DFT results

rhombohedral Ca$_{3}$YSc$_{3}$Te$_{8}$ (calcium yttrium scandium telluride) (R$\bar{3}$m, no. 166) by r2SCAN+rVV10 => ε$_{2}$^inter(3 eV) 4.9, ε$_{2}$^inter(5 eV) 8.9
tetragonal Sc-Ag compound Sc$_{4}$Ag (I4/mmm, no. 139) by r2SCAN => ε$_{2}$^inter(0.5 eV) 53, ε$_{2}$^inter(0.75 eV) 35, ε$_{2}$^inter(1 eV) 26, ε$_{2}$^inter(1.25 eV) 22, ε$_{2}$^inter(1.5 eV) 17, ε$_{2}$^inter(2 eV) 13
SrPd12P6 (R-3m) by r2SCAN => ε$_{2}$^inter(3 eV) 8.7, ε$_{2}$^inter(5 eV) 7.3
rhombohedral Sc$_{8}$P$_{3}$Te$_{3}$Se (R$\bar{3}$m, no. 166) by r2SCAN => ε$_{2}$^inter(3 eV) 9.2, ε$_{2}$^inter(5 eV) 8.2
ScPd7As2 (I4/mmm) by r2SCAN => ε$_{2}$^inter(0.5 eV) 42, ε$_{2}$^inter(0.75 eV) 23, ε$_{2}$^inter(1 eV) 17, ε$_{2}$^inter(1.25 eV) 27, ε$_{2}$^inter(1.5 eV) 27, ε$_{2}$^inter(2 eV) 27
orthorhombic MgIrSb (magnesium iridium antimonide) (Pnma, no. 62) by r2SCAN => ε$_{2}$^inter(0.5 eV) 60, ε$_{2}$^inter(0.75 eV) 46, ε$_{2}$^inter(1 eV) 25, ε$_{2}$^inter(1.25 eV) 18, ε$_{2}$^inter(1.5 eV) 18, ε$_{2}$^inter(2 eV) 11
hexagonal Hf$_{4}$AlC$_{2}$Bi (P$\bar{6}$m2, no. 187) by r2SCAN => ε$_{2}$^inter(0.5 eV) 63, ε$_{2}$^inter(0.75 eV) 47, ε$_{2}$^inter(1 eV) 28, ε$_{2}$^inter(1.25 eV) 25, ε$_{2}$^inter(1.5 eV) 22, ε$_{2}$^inter(2 eV) 16
orthorhombic Y$_{3}$Rh$_{4}$Ge$_{4}$ (yttrium rhodium germanide) (Immm, no. 71) by r2SCAN => ε$_{2}$^inter(3 eV) 14, ε$_{2}$^inter(5 eV) 6.7
orthorhombic ScPS (Pnma, no. 62) by r2SCAN => ε$_{2}$^inter(0.5 eV) 0.61, ε$_{2}$^inter(0.75 eV) 2.3, ε$_{2}$^inter(1 eV) 3.2, ε$_{2}$^inter(1.25 eV) 6.6, ε$_{2}$^inter(1.5 eV) 8.3, ε$_{2}$^inter(2 eV) 8.0
tetragonal V-Rh-Ir compound V$_{5}$Rh$_{4}$Ir (P4/mmm, no. 123) by r2SCAN => ε$_{2}$^inter(3 eV) 25, ε$_{2}$^inter(5 eV) 10
Sc2NiPtC (P4/mmm) by r2SCAN => ε$_{2}$^inter(0.5 eV) 40, ε$_{2}$^inter(0.75 eV) 25, ε$_{2}$^inter(1 eV) 29, ε$_{2}$^inter(1.25 eV) 27, ε$_{2}$^inter(1.5 eV) 19, ε$_{2}$^inter(2 eV) 15
monoclinic Yb-Au-In compound YbAu$_{2}$In$_{4}$ (P2$_{1}$/m, no. 11) by r2SCAN => ε$_{2}$^inter(0.5 eV) 94, ε$_{2}$^inter(0.75 eV) 47, ε$_{2}$^inter(1 eV) 37, ε$_{2}$^inter(1.25 eV) 33, ε$_{2}$^inter(1.5 eV) 35, ε$_{2}$^inter(2 eV) 29
rhombohedral Y-Rh compound Y$_{3}$Rh$_{4}$ (R$\bar{3}$, no. 148) by r2SCAN => ε$_{2}$^inter(3 eV) 14, ε$_{2}$^inter(5 eV) 10
tetragonal Ba-Pt-In compound BaPt$_{2}$In$_{2}$ (I4/mmm, no. 139) by r2SCAN => ε$_{2}$^inter(0.5 eV) 42, ε$_{2}$^inter(0.75 eV) 45, ε$_{2}$^inter(1 eV) 44, ε$_{2}$^inter(1.25 eV) 22, ε$_{2}$^inter(1.5 eV) 19, ε$_{2}$^inter(2 eV) 9.8
tetragonal Fe-Ni compound Fe$_{3}$Ni (P4/mmm, no. 123) by r2SCAN => ε$_{2}$^inter(3 eV) 14, ε$_{2}$^inter(5 eV) 5.7
monoclinic Ru-Rh compound Ru$_{2}$Rh$_{3}$ (C2/m, no. 12) by r2SCAN => ε$_{2}$^inter(0.5 eV) 207, ε$_{2}$^inter(0.75 eV) 106, ε$_{2}$^inter(1 eV) 73, ε$_{2}$^inter(1.25 eV) 66, ε$_{2}$^inter(1.5 eV) 59, ε$_{2}$^inter(2 eV) 41
trigonal Sc$_{2}$Rh$_{12}$Si$_{7}$ (scandium rhodium silicide) (P$\bar{3}$, no. 147) by r2SCAN => ε$_{2}$^inter(0.5 eV) 60, ε$_{2}$^inter(0.75 eV) 53, ε$_{2}$^inter(1 eV) 49, ε$_{2}$^inter(1.25 eV) 39, ε$_{2}$^inter(1.5 eV) 34, ε$_{2}$^inter(2 eV) 24
MoRh6Pt2 (C2/m) by r2SCAN => ε$_{2}$^inter(0.5 eV) 239, ε$_{2}$^inter(0.75 eV) 144, ε$_{2}$^inter(1 eV) 100, ε$_{2}$^inter(1.25 eV) 72, ε$_{2}$^inter(1.5 eV) 60, ε$_{2}$^inter(2 eV) 37
CaRhN (P4/mmm) by r2SCAN => ε$_{2}$^inter(0.5 eV) 19, ε$_{2}$^inter(0.75 eV) 11, ε$_{2}$^inter(1 eV) 9.9, ε$_{2}$^inter(1.25 eV) 12, ε$_{2}$^inter(1.5 eV) 12, ε$_{2}$^inter(2 eV) 13
orthorhombic Zr-Ru compound Zr$_{3}$Ru (Immm, no. 71) by r2SCAN => ε$_{2}$^inter(3 eV) 16, ε$_{2}$^inter(5 eV) 11
orthorhombic YMgPt$_{4}$Si$_{2}$ (yttrium magnesium platinum silicide) (Amm2, no. 38) by r2SCAN => ε$_{2}$^inter(3 eV) 13, ε$_{2}$^inter(5 eV) 8.0
tetragonal V-Ir-Cu compound V$_{2}$Ir$_{9}$Cu (P4/mmm, no. 123) by r2SCAN => ε$_{2}$^inter(0.5 eV) 124, ε$_{2}$^inter(0.75 eV) 69, ε$_{2}$^inter(1 eV) 61, ε$_{2}$^inter(1.25 eV) 70, ε$_{2}$^inter(1.5 eV) 63, ε$_{2}$^inter(2 eV) 49
orthorhombic Co-Ni-Pt compound CoNiPt$_{2}$ (Cmmm, no. 65) by r2SCAN => ε$_{2}$^inter(0.5 eV) 43, ε$_{2}$^inter(0.75 eV) 44, ε$_{2}$^inter(1 eV) 48, ε$_{2}$^inter(1.25 eV) 39, ε$_{2}$^inter(1.5 eV) 31, ε$_{2}$^inter(2 eV) 24
LaAl2Ge2 (P-3m1) by r2SCAN => ε$_{2}$^inter(3 eV) 17, ε$_{2}$^inter(5 eV) 11
hexagonal La-Pt-Zn compound LaPt$_{4}$Zn (P$\bar{6}$m2, no. 187) by r2SCAN => ε$_{2}$^inter(0.5 eV) 45, ε$_{2}$^inter(0.75 eV) 49, ε$_{2}$^inter(1 eV) 40, ε$_{2}$^inter(1.25 eV) 41, ε$_{2}$^inter(1.5 eV) 27, ε$_{2}$^inter(2 eV) 20
monoclinic NiSbAs (P2/m, no. 10) by r2SCAN => ε$_{2}$^inter(0.5 eV) 45, ε$_{2}$^inter(0.75 eV) 28, ε$_{2}$^inter(1 eV) 25, ε$_{2}$^inter(1.25 eV) 24, ε$_{2}$^inter(1.5 eV) 32, ε$_{2}$^inter(2 eV) 33
orthorhombic TaPdGe (tantalum palladium germanide) (Pnma, no. 62) by r2SCAN => ε$_{2}$^inter(0.5 eV) 50, ε$_{2}$^inter(0.75 eV) 32, ε$_{2}$^inter(1 eV) 23, ε$_{2}$^inter(1.25 eV) 21, ε$_{2}$^inter(1.5 eV) 25, ε$_{2}$^inter(2 eV) 20
tetragonal La$_{2}$Pt$_{4}$Sb$_{3}$As (P$\bar{4}$m2, no. 115) by r2SCAN => ε$_{2}$^inter(3 eV) 11, ε$_{2}$^inter(5 eV) 7.9
Ag5HgSbO6 (P-31c) by r2SCAN => ε$_{2}$^inter(0.5 eV) 0.36, ε$_{2}$^inter(0.75 eV) 0.55, ε$_{2}$^inter(1 eV) 0.66, ε$_{2}$^inter(1.25 eV) 1.6, ε$_{2}$^inter(1.5 eV) 1.8, ε$_{2}$^inter(2 eV) 2.6
orthorhombic Sc-Ni-Ru compound Sc$_{6}$Ni$_{5}$Ru (Cmmm, no. 65) by r2SCAN => ε$_{2}$^inter(3 eV) 12, ε$_{2}$^inter(5 eV) 11
tetragonal Zr-V-Mn compound ZrV$_{2}$Mn$_{3}$ (P4/mmm, no. 123) by r2SCAN => ε$_{2}$^inter(0.5 eV) 49, ε$_{2}$^inter(0.75 eV) 26, ε$_{2}$^inter(1 eV) 27, ε$_{2}$^inter(1.25 eV) 27, ε$_{2}$^inter(1.5 eV) 23, ε$_{2}$^inter(2 eV) 20
Ba3PdAg (Cmcm) by r2SCAN => ε$_{2}$^inter(3 eV) 5.8, ε$_{2}$^inter(5 eV) 2.4